Calculations on CO adsorbed on bare W-terminated WC(0001) (intact molecule, surface coverage 1.14 nm^-2) with r2SCAN+rVV10 yield a closest bonding distance of adsorbate C to surface W of 1.97 Å, a closest bonding distance of adsorbate O to surface W of 2.33 Å and a largest adsorption-induced change in C-O bond length of 0.150 Å.

Calculations on wurtzite GaN with Be on 16.7% of the cation sites and Ge on 16.7% of the cation sites (stress-free, one quasi-random Ga32Be8Ge8N48 cell) with r2SCAN+rVV10 yield a mean in-plane Born effective charge of N (plane normal to c) of -2.57 e and a mean Born dynamical charge of N along [0001] or [001] (c axis) of -2.70 e.

Calculations on the reaction NH3* → NH2* + H* on Mo(110) precovered with 1.8 CH2CHCHCH2 per nm² (1.12 nm² cell) with rev-vdW-DF2 (remark: this method missed its lab check on clean surfaces' barriers; the layer has a lower arrangement that the search missed) yield an E_a from the adsorbed reactant of 0.74 eV, a reverse activation energy relative to the separately adsorbed products of 1.87 eV and a difference in gas-referenced transition-state energy between the covered and clean surfaces (covered − clean) of 0.12 eV.

With DD-PBE0 on HSE06 geometries, we obtain for a defect pair of substitutional phosphorus on the silicon site and substitutional gallium on the silicon site in low quartz (silicon dioxide) (charge +1, spin 1/2, about C1 symmetry, nucleus: Ga with 4 O at 1.75 to 1.92 Å, part of the defect, 1.92 Å from the atom with the most spin) (remark: HSE06, which gave the structure, may spread the hole too far; the isotropic part lacks core polarization) a ⁶⁹Ga isotropic hyperfine coupling of -71.3 MHz and a b(⁶⁹Ga) (axial hf term, A∥ = a + 2b) of 0.96 MHz.

With GGA-PBEsol, we obtain for the band of the rock of CH3 bonded to Al and Ir (the lower in wavenumber of 2 such; one mode per cell) at the reacting site before the step Cl* + AlMe2* → AlMe2Cl (earlier: AlMe2Cl monomer dissociates at its bond to Cl) on clean Ir(111) (A_cell = 1.0 nm²) (remark: such values missed their lab check in r2SCAN+rVV10) a harm. freq. of 671 cm^-1.

Calculations on the reaction Sr-O + NH3 → Sr-NH2 + H-O of one molecule with one Sr-O bond in amorphous SrTiO3 network (at one 2.5 Å bond picked as typical, with the attacked Sr bonded to 8 O, and the leaving O to 1 Ti and 4 Sr at angles of 87°, 95°, 104° and 105° to the bond, with the molecule beside it, before it reacts) with r2SCAN+rVV10 (remark: a learned potential made the glass; other bonds change too) yield a distance between the attacked Sr and the leaving O of 2.50 Å, a Sr(attacked)–N(molecule) distance of 5.50 Å, a distance between the N of the molecule and the transferred H of 1.03 Å and a distance of the transferred hydrogen atom from the leaving oxygen atom of 4.86 Å.

With r2SCAN+rVV10, we obtain for the reaction GeCl4(g) → GeCl3* + Cl* (dissociative adsorption; GeCl3 goes to the Ge rest atom and Cl to the Ge adatom) at an adatom and the nearest rest atom (bare Ge and bare Ge) on adatom-reconstructed clean Ge(111)-2×2 (lateral cell area of 1.66 nm²) (remark: not checked against measurements) an adsorption energy before reaction (negative if bound) of -0.52 eV and a product energy referenced to the separated reactants of -1.98 eV.

With r2SCAN+rVV10, we obtain for the etch step (*Si)3SiBr + HF(g) → (*Si)2SiBrF + *SiH (HF breaking the Si-Si back bond) on (111) surface of silicon with every outermost atom terminated by a single bromine atom (1.15 nm² slab model) (remark: this method missed its lab check on barriers; a higher saddle may lie on the way; other bonds change too) an E_a (from the adsorbed state) of 2.62 eV and a transition-state energy relative to the separated reactants of 2.41 eV.

With optB86b-vdW on r2SCAN geometries, we obtain for Pd migration by the vacancy mechanism in CoSi2 (Fm-3m) (starting from Pd on Si's site and a vacancy of Si, whose lowest pair has Pd moved to Co's site) (remark: not checked against measurements; a structure wasn't relaxed in its final electronic state; the host rearranges differently round the pair and the lone vacancy) an E_b(solute–vacancy), with E_b > 0 for attraction of 0.68 eV.

Calculations on W incorporated on the Si sublattice where Si-terminated CoSi2(111) meets N-terminated WC-type TaN(0001) in a coincidence lattice (1 solute per 0.86 nm², 7:12 surface unit cell match, twist angle 10.9°, TaN strain -2.2% and -2.2%) with r²SCAN (remark: this method missed its lab check; an idealized interface, with no sites tried inside the TaN; a lower structure may exist; the clean interface may be only metastable; the conductor would break within itself first; the fracture surfaces are metastable) yield a Rice-Wang strengthening energy per solute atom (positive = strengthening, negative = embrittling), solute remaining on the TaN surface of 0.47 eV and a change in Griffith work of interfacial separation due to the solute, per unit area, solute on the TaN free surface after cleavage of 0.09 J m-2.

With G0W0@ωB97X-D3(BJ)//ωB97X-D3(BJ), we obtain for gaseous SnCl2(NMe3) (name: dichloro(trimethylamine)tin) (remark: not checked against measurements) a binding energy of occupied level 14, counted from the highest, with levels of like energy grouped of 20.9 eV, a binding energy of occupied level 15, counted from the highest, with levels of like energy grouped of 23.5 eV, a binding energy of occupied level 16, counted from the highest, with levels of like energy grouped of 23.8 eV, a binding energy of occupied level 17, counted from the highest, with levels of like energy grouped of 23.9 eV and a binding energy of occupied level 18, counted from the highest, with levels of like energy grouped of 30.0 eV.

Calculations on the reaction SnI2* + F* + SiI4(g) → SnI3* + SiFI3(g) at a top Sn atom (originally bonded to 6 F) on SnF4(001) surface (A = 1.65 nm² per surface cell) with r2SCAN+rVV10 (remark: not checked against measurements; a state may be metastable) yield a reaction energy of the ligand's uptake of -0.41 eV.

Calculations on an O atom (bonded to 4 Zn; 3.25 Å from the defect) at interstitial H (charge -1; as a hydroxyl; nearest metals Zn at 2.6 Å, Zn at 2.7 Å, Zn at 2.9 Å, Ga at 3.0 Å and In at 3.2 Å) in In-Ga-Zn oxide (amorphous, 1:3:6 metal atomic ratio) with LAK on r2SCAN geometries (remark: such values missed their lab check; a learned potential made the glass; it may ionize in a larger cell; metals trap two of the electrons, and in HSE06 such forms are almost never as stable as charge +1) yield a ¹⁷O quadrupolar coupling constant C_Q of 2.20 MHz.

Calculations on the reaction HfF4* → HfF3* + F* on Si-terminated HfSi(210) (axes b < c < a) with rev-vdW-DF2 yield a Hf-F separation at the saddle point for the dissociating bond of 3.46 Å, a modulus of the imaginary harmonic frequency of the transition structure on a rigid slab of 13 cm^-1, a net charge on the adsorbate at the saddle point (Bader partitioning) of -0.50 e and a ZPE difference between transition state and initial state of -0.01 eV.

Calculations on the band of the antisymmetric C-H stretch of CH2 bonded to C and Si (mixed with the antisymmetric C-H stretch of CH2 bonded to two C; one mode per cell) at the reacting site after the step O-H* + Si(nPr)Cl3 → O-Si(nPr)Cl2* + HCl on hydroxylated monoclinic HfO2(-111) with terminal and bridging OH densities of 2.3 and 2.3 nm⁻² respectively (A_cell = 1.3 nm²) with r2SCAN+rVV10 (remark: the product may have lower forms) yield an average bond length for the stretching mode of 1.097 Å, a longitudinal Cartesian force constant between the bonded atoms of 29.1 eV/Å² and a fraction of the band's vibrational character from the assigned motion of 61 %.

With r2SCAN+rVV10//rev-vdW-DF2, we obtain for the reaction Al(C2H5)(acac)* → Al(C2H5)* + acac* on Al/Cu-terminated η2-CuAl(001) (axes b < c < a) (acac: acetylacetonate) (remark: this method puts whole depositions too far uphill) a ΔE of reaction with adsorbates at infinite separation of 1.42 eV.

With collision-limit rate theory on PW6B95-D3(BJ)//ωB97X-D3(BJ), we obtain for the gas-phase protolysis Ti(CH3)Cl3 + HCOOH → Ti(HCOO)(CH3)Cl2 + HCl (remark: the same calculation in ωB97M-V missed its lab check on rates; no saddle was found, and the real rate may be far lower; a second search found a slower path, over a saddle) a log10 of an upper bound on the high-pressure-limit rate coefficient in cm³ molecule⁻¹ s⁻¹ at 100 °C of -12.8, a log10 of an upper bound on the high-pressure-limit rate coefficient in cm³ molecule⁻¹ s⁻¹ at 200 °C of -12.2, a log10 of an upper bound on the high-pressure-limit rate coefficient in cm³ molecule⁻¹ s⁻¹ at 300 °C of -11.8 and a log10 of an upper bound on the high-pressure-limit rate coefficient in cm³ molecule⁻¹ s⁻¹ at 400 °C of -11.5.

With r2SCAN+rVV10, we obtain for Al,Cl-codoped polar orthorhombic ZrO2 (Pca2₁) with Al on 6.25% of cation sites and Cl on 3.12% of anion sites (σ = 0, single SQS configuration, Zr30Al2O62Cl2) (remark: not checked against measurements) an a-axis lattice parameter of 5.326 Å, a b lattice parameter of 5.066 Å and a c of 5.098 Å.

Calculations on initially bare monoclinic WO3(001), after adsorbing 3.7 HCl per nm² (1.08 nm² cell) with r2SCAN+rVV10 yield a pre-modification mean Bader charge of surface W that becomes bonded to 1 added Cl of 3.13 e, a mean net atomic charge (Bader) after modification, surface W with 1 added Cl neighbours of 3.11 e, an average initial length of the W–O back bonds left unbroken by the modification, for surface W atoms that bond to 1 added Cl of 1.851 Å and a mean W–O back-bond length after modification, intact back bonds of surface W bonded to 1 added Cl of 1.891 Å.

Calculations on the gas-phase abstraction Ru(cymene)(chd) + CH3 → Ru(cyclo[C(C(CH3)2)CHCHC(CH3)CHCH])(chd) + CH4 (chd: 1,3-cyclohexadiene, cymene: p-cymene) with ωB97M-V//ωB97X-D3(BJ) (remark: this method missed its lab check on activation energies) yield an enthalpy of the doublet transition state relative to the separated reactants at 298 K of 30.5 kJ mol⁻¹.

Calculations on an O atom (neighbours Ga at 1.84 Å (which has 4 O), Zn at 1.99 Å (5 O), Zn at 2.05 Å (4 O), Zn at 2.11 Å (4 O)) in a-Ga-Zn-O (cation ratio Ga:Zn = 1:1) (defect-free quenched configuration #7) with r²SCAN (remark: not checked against measurements; a learned potential made the glass) yield an initial-state O 1s core-level binding energy shift relative to the O average in the defect-free film of -0.08 eV.

Calculations on the reaction AlH3(N(CH3)3)* → AlH2(N(CH3)3)* + H* on Al-terminated Al3Ti(110) precovered with 17.9 Ti per nm² (lateral cell area: 1.4 nm²) with harmonic transition-state theory on optB88-vdW//rev-vdW-DF2 (remark: the same calculation in rev-vdW-DF2 missed its lab check on clean surfaces' barriers; the surface itself rearranges; the program warned about an electronic state; may be too fast, as any rise to the separated fragments isn't counted) yield a log₁₀ of the surface reaction probability per collision from the gas phase at 300 °C of 0.0.

Calculations on an N atom (bonded to H and 2 Si, and to Al of the surface; donating an H bond to N) of intact adsorbed SiMe3(NHSiMe3) on pristine AlN (10-10) facet (adsorbed at a surface density of 0.59 × 10¹⁴ per cm²) with PBEsol ΔSCF on r2SCAN+rVV10 geometries (remark: not checked against measurements; at best metastable, as a reacted form is lower) yield a N 1s core-level shift relative to N bonded to H and 2 Si in gas-phase SiMe3(NHSiMe3) of 0.82 eV.

Calculations on an In atom (with a share of the trapped electrons; neighbours O at 2.08, 2.15, 2.16 and 2.20 Å; nearest metal In at 2.96 Å; 2.75 Å from the defect) at an O vacancy (charge 0; the missing O was bonded to 3 In; nearest metals In at 2.1 Å, In at 2.2 Å, In at 2.8 Å, In at 3.6 Å and In at 3.6 Å) in In-Ga-Zn oxide (amorphous, 10:1:1 metal atomic ratio) with LAK ΔSCF on r2SCAN geometries (remark: not checked against measurements; a learned potential made the glass; it may ionize in a larger cell; includes a lasting rearrangement of the glass) yield an In 3d XPS binding energy shift vs. the mean over In atoms in the defect-free film of -0.40 eV.

Calculations on B diffusing outward at the Rh(100) surface (from the preferred subsurface site in the top 2.15 Å to the preferred adsorption site, at 1.7 B atoms per nm²) with RPBE + harmonic transition-state theory on rescaled rev-vdW-DF2 geometries and vibrations (remark: not checked against measurements) yield a decadic logarithm of the 200 °C rate coefficient in s⁻¹ of 10.8, a decadic logarithm of the 300 °C rate coefficient in s⁻¹ of 11.3 and a decadic logarithm of the 400 °C rate coefficient in s⁻¹ of 11.6.

Calculations on the reaction Ti(CH3)Cl3* → TiCl3* + CH3* on Al-terminated γ-TiAl(110) precovered with 8.8 Cl per nm² (1.37 nm² cell) with r2SCAN+rVV10//rev-vdW-DF2 (remark: the same calculation in rev-vdW-DF2 missed its lab check on clean surfaces' barriers; the surface itself rearranges; the layer rearranges into a lower form than its reference; an adsorbed state may be short-lived; the layer has a lower arrangement that the search missed; counts from the reactant's rearranged layer; the top may be too high, as its layer is in a higher form than the reactant's; the search may have missed a lower arrangement of the layer; may include a further rebuilding of the surface; the layer is metastable; no saddle, and the path may rise further; the slab's lower magnetic state isn't used) yield an energy barrier of the proposed pathway from the adsorbed reactant of 1.67 eV.

With ωB97X-D3(BJ), we obtain for the gas-phase conversion of Hf(CH3O)3(OH) to Hf(CH3O)2(OH)2 via protonolysis by H2O with release of CH3OH a ΔS of reaction at 1 bar and 298 K of 26.5 J/(mol K) and a zero-point energy correction to the reaction enthalpy of 1.9 kJ mol⁻¹.

Calculations on gaseous BF3(OMe2) (name: (dimethyl ether)trifluoroboron) with binary-encounter-Bethe (BEB) theory on G0W0 levels//ωB97X-D3(BJ) (remark: not checked against measurements) yield a rate coefficient for ionization by electron impact (Maxwell–Boltzmann distribution, k_BT_e = 2 eV) of 4.8e-17 m³/s, a rate coefficient for ionization by electron impact (Maxwell–Boltzmann distribution, k_BT_e = 3 eV) of 7.2e-16 m³/s, a rate coefficient for ionization by electron impact (Maxwell–Boltzmann distribution, k_BT_e = 5 eV) of 7.6e-15 m³/s and a rate coefficient for ionization by electron impact (Maxwell–Boltzmann distribution, k_BT_e = 10 eV) of 5.7e-14 m³/s.

Calculations on Ba on Al's site in InAl3P4 (P-43m) (an ordered alloy) with DD-RSH-CAM yield a shortest Ba–P bond length, q = -1 of 2.91 Å and a barium displacement from the lattice site in the -1 charge state of 0.41 Å.

Calculations on a bilayer of SnSSe (Se-Sn-S from the bottom) on SnS2 in AbC CbA stacking (sites lettered from the bottom, anions in capitals, strained to a common lattice) with HSE06-D3(BJ) on r2SCAN+rVV10 geometries (remark: not checked against measurements; sensitive to the layer spacing, which this method didn't relax) yield an E − E(AbC AcB) of 119.57 meV per unit cell.

Calculations on substitutional vanadium on the gallium site in β-gallia (minimum-energy configuration at every charge state) with r²SCAN (remark: the supercell may bias an open shell's anisotropy; not checked against measurements) yield a change in formation energy per unit tensile biaxial strain in the (001) plane for charge state +1 with the Fermi level at the valence band maximum of 19 meV/% and a strain sensitivity of the charged-state formation energy at the VBM, q = +1, uniaxial tensile stress along [100], signed per unit tensile strain of 21 meV/%.

Calculations on the reaction H* + H* → H2(g) (recombinative desorption) at two top atoms that face each other across a trough (Al-H and As-H) on otherwise clean AlAs(110) surface (lateral cell size 1.36 nm²) with rev-vdW-DF2//r2SCAN+rVV10 (remark: r2SCAN+rVV10 missed its lab check on barriers) yield a reaction barrier of 0.52 eV and a backward activation energy from the adsorbed product complex of 0.82 eV.